DFT (PBEsol) run on hexagonal InAuZr in P-62m, No. 189 finished: lowest q = 0 optical phonon frequency ν_opt (minus sign if imaginary) = -31.78 cm^-1
MACE-MPA-0 (machine-learned potential) run on tetragonal Pt8Co in I4/mmm, No. 139 finished: lowest q = 0 optical phonon frequency ν_opt (minus sign if imaginary) = 79.53 cm^-1